[r2SCAN+rVV10] rock-salt AmTe: magnitude of ms(Am) with SOC = 6.42 μB, total spin moment (SOC included) = 6.83 μB per formula unit
[r2SCAN+rVV10] Na2SnSiS4 (space group Pmn21): electric field gradient Vzz at Si = 1.50 ×10²¹ V/m², asymmetry parameter η of the Si EFG tensor = 0.47
[r2SCAN] orthorhombic Mg2RhZn (space group Cmcm, no. 63): formation energy per atom = -0.42 eV per atom
[r2SCAN+U+rVV10] rhombohedral Fr3Co2Cl8 (space group R-3m, no. 166): PDOS(EF) of cobalt 3d orbitals per eV per atom of Co = 2.54, PDOS(EF) of chlorine 3p orbitals per eV per atom of Cl = 0.43
[r2SCAN] Sr2Zn2In (space group C2/c): 3d orbital population per Zn atom (occupied states) = 10, Zn 3d-band center vs. EF (occupied states) = -7.33 eV, 5s orbital population per In atom (occupied states) = 1.6, In 5s-band center vs. EF (occupied states) = -5.31 eV, 5p orbital population per In atom (occupied states) = 3.6, In 5p-band center vs. EF (occupied states) = -1.62 eV
[r2SCAN] trigonal HfZr3As2P2 (space group P3m1, no. 156): ε2^inter(0.5 eV) = 50, ε2^inter(0.75 eV) = 40, ε2^inter(1 eV) = 34, ε2^inter(1.25 eV) = 28, ε2^inter(1.5 eV) = 23, ε2^inter(2 eV) = 17
[r2SCAN] monoclinic Hf6Co2N (space group P21/c, no. 14): density of states at the Fermi energy = 0.79 per eV per atom
[r2SCAN+rVV10] monoclinic GdAlCl6 (space group C2, no. 5): mh* (DOS) = 4.6 mₑ, effective density of states at the valence band edge at room temperature = 2.4e+20 cm^-3, energy offset ΔE to the next same-spin valence band = 0.11 eV, splitting between the highest spin-up and highest spin-down valence states = 0.09 eV